First-principles data

formula & system & method & Pd–N(ring) bond length [Å] & shortest Pd–O(water) distance [Å] & largest Pd–O$_w$ bond distance [Å] \\
\hline
[Pd(C$_3$H$_4$N$_2$)(H$_2$O)$_3$]2+ (solvent: water) & square planar, singlet, ligand bound by 1 ring N, protonated at ring N; ligand, in any protonation state: pyrazole & B3LYP-D4/C-PCM with no outer waters & 1.984 & 2.050 & 2.070 \\